| formula | case | method | Δz of SiH at 7.12 fs [angstrom] | Δz of SiH at 14.88 fs [angstrom] | Δz of SiH at 24.45 fs [angstrom] | Δz of SiH at 36.15 fs [angstrom] | Δz of SiH at 52.06 fs [angstrom] | Δz of SiH at 75.76 fs [angstrom] |
|---|---|---|---|---|---|---|---|---|
| initially bare Si(111), with adatoms and rest atoms (2×2), then modified (added H: 2.6 per nm²) | recoil ejection of SiH from the surface, 1.54 nm² cell, 0 K, one simulation of a 8.937 eV kick along the outward normal to the whole SiH unit, which is anchored by 3 Si-Si bonds and whose Si sits 2.86 Å below the top atom | r²SCAN molecular dynamics | 0.54 | 1.06 | 1.57 | 2.03 | 2.51 | 3.02 |